Calculated properties

With r2SCAN, we obtain for Ba3ZnB5O10(PO4) (BZBP) [Pmn2_1] a theoretical bandgap energy of 5.57 eV.

Calculations on Pt4SeS3 [P-4m2] with r2SCAN yield an rms deviation of sulfur atoms from their equilibrium positions along one axis at 0 K of 4.2 pm, an rms deviation of sulfur atoms from their equilibrium positions along one axis at 300 K of 7.4 pm, an rms deviation of selenium atoms from their equilibrium positions along one axis at 0 K of 3.4 pm, an rms deviation of selenium atoms from their equilibrium positions along one axis at 300 K of 7.3 pm, an rms deviation of platinum atoms from their equilibrium positions along one axis at 0 K of 3.0 pm and an rms deviation of platinum atoms from their equilibrium positions along one axis at 300 K of 7.6 pm.

Calculations on CaTaSbO6 [P-31c] with r2SCAN yield a single-axis rms displacement u_rms (Ca, 0 K) of 0.049 angstrom, a single-axis rms displacement u_rms (Ta, 0 K) of 0.030 angstrom, a single-axis rms displacement u_rms (Sb, 0 K) of 0.031 angstrom and a single-axis rms displacement u_rms (O, 0 K) of 0.055 angstrom.

With r²SCAN + spin-orbit coupling, we obtain for conduction electrons in Ag2InF5 [Cmcm] a Seebeck coefficient α for a doping density of 1e+18/cm³ at 600 K of -501 μV K⁻¹, a Seebeck coefficient α for a doping density of 1e+19/cm³ at 600 K of -305 μV K⁻¹ and a Seebeck coefficient α for a doping density of 1e+20/cm³ at 600 K of -130 μV K⁻¹.

Calculations on electrons in monoclinic Cu2SiS3 [Cc] with r²SCAN + spin-orbit coupling (remark: The undoped crystal's own electrons and holes change the coefficient by 10 μV/K or more up to 10¹⁸ per cm³ at 900 K, and the second set's often at heavier doping and lower temperature too. Those values hang on the gap, and on giving electrons and holes the same relaxation time. r2SCAN usually makes a gap too narrow. HSE06 gives these bands a gap of 1.75 eV) yield a Seebeck coefficient α for a doping density of 1e+18/cm³ at 300 K of -559 μV K⁻¹, a Seebeck coefficient α for a doping density of 1e+19/cm³ at 300 K of -363 μV K⁻¹, a Seebeck coefficient α for a doping density of 1e+20/cm³ at 300 K of -182 μV K⁻¹ and a Seebeck coefficient α for a doping density of 1e+21/cm³ at 300 K of -55 μV K⁻¹.

With r²SCAN+U and HSE06, we obtain for Al2VO(BO3)2 [R32] a maximum longitudinal piezoelectric coefficient e33* of 0.18 C/m2, a highest longitudinal piezoelectric charge constant d of 1.2 pC/N, a largest shear piezoelectric modulus d of 2.5 pC/N, a hydrostatic d coefficient magnitude of 0.0 pC/N, a longitudinal g_max of 24.6 mV m/N and a max. coupling kt² of 0.3 %.

Calculations on electrons in TiP2S6 [Fdd2] with HSE06 + spin-orbit coupling yield a Seebeck coefficient α for a doping density of 1e+18/cm³ at 900 K of -782 μV K⁻¹, a Seebeck coefficient α for a doping density of 1e+19/cm³ at 900 K of -584 μV K⁻¹, a Seebeck coefficient α for a doping density of 1e+20/cm³ at 900 K of -385 μV K⁻¹ and a Seebeck coefficient α for a doping density of 1e+21/cm³ at 900 K of -185 μV K⁻¹.

Calculations on CsGeI3 (cesium germanium iodide) [R3m] with r²SCAN and r²SCAN+rVV10 (remark: signs depend on the cell's orientation) yield a r51^ion of -36.4 pm/V, a r22^ion of 22.6 pm/V, a r13^ion of -15.8 pm/V and a r33^ion of -19.2 pm/V.